Crystal	Symmetry	System	experiment	Functional	Remark	Surface energy σ [J/m^2]
beta-ZrSi	Cmcm	(110) surface, 7.0 Å film	-	PET-OMAD-S (machine-learned potential)	-	2.38
RuAl2	I4/mmm	(110) surface, 17.8 Å film	-	PBEsol	doubtful: it includes the strain energy of another functional's geometry	1.97
L12 Fe3Pt	Pm-3m	(111) surface, 8.6 Å film	-	MACE-MPA-0 (machine-learned potential)	-	1.79
Pt3In2	P63/mmc, No. 194	(0001) surface, 6.9 Å film	-	r²SCAN	doubtful: it includes the strain energy of another functional's geometry	0.99
c-BN	-	(110) surface, 8.9 Å film	-	non-SCC DFTB+LJ (tight binding)	-	1.73
rocksalt CsCl	-	(001) surface, 10.4 Å film	-	PET-OMat-S (machine-learned potential)	-	0.09
La2SO6	C2/c, No. 15	(001) surface, 12.1 Å film	-	LDA	doubtful: it includes the strain energy of another functional's geometry	0.97
MgZnO2	R3m	(11-20) surface, 6.5 Å film	-	PBE	-	1.09
InGa4P5	Cm, No. 8	(010) surface, 3.9 Å film	-	PET-MAD-S 1.6 (machine-learned potential)	-	0.67
NiCuAl2	Cm, No. 8	(010) surface, 4.4 Å film	-	PET-OMat-S (machine-learned potential)	-	1.71
Hg2ZnTeS2	Imm2	(100) surface, 8.6 Å film	-	r2SCAN+D3(BJ)-ATM	-	0.32
pyrite-type PtSb2	Pa-3, No. 205	(111) surface, 11.2 Å film	-	r²SCAN	doubtful: it includes the strain energy of another functional's geometry	1.11
PtCu4	R-3m, No. 166	(10-11) surface, 9.0 Å film	-	PET-OMat-S (machine-learned potential)	-	1.63
L12 NbCo3	Pm-3m	(111) surface, 4.1 Å film	-	PBEsol	-	2.89
bcc Fe	Im-3m, No. 229	(001) surface, 4.2 Å film	Fe (bcc, Im-3m): mean surface energy 2.1 J/m²	PBE	-	2.52
SnSiO4	Cmmm, No. 65	(010) surface, 12.9 Å film	-	r²SCAN	-	1.42
wurtzite AlN	-	(11-20) surface, 6.3 Å film	-	r²SCAN	doubtful: it includes the strain energy of another functional's geometry	2.45
Sb2Te3	Immm, No. 71	(100) surface, 8.6 Å film	-	PBEsol	doubtful: the cells may differ in a second way, such as a distortion that only some of them made, so their differences needn't come from the stated change	0.25
wurtzite GaP	P63mc, No. 186	(10-10) surface, 16.6 Å film	GaP (F-43m): surface energy 0.94 J/m² ((110) face, fracture energy, fracture experiments)	PBEsol	-	0.75
LiFeF4	Cmmm, No. 65	(100) surface, 9.7 Å film	-	PBEsol	not the ground state; doubtful: it includes the strain energy of another functional's geometry	1.49
NaCuO2	C2/m	(010) surface, 8.3 Å film	-	PBE	-	1.60
tetragonal BaO2	I4/mmm, No. 139	(001) surface, 10.1 Å film	-	optB86b-vdW	doubtful: it includes the strain energy of another functional's geometry	0.47
In3GaN4	R3m, No. 160	(11-20) surface, 3.4 Å film	-	PBEsol	-	1.17
NbWMo2	Cmmm, No. 65	(010) surface, 4.5 Å film	-	PBE	doubtful: it includes the strain energy of another functional's geometry	2.77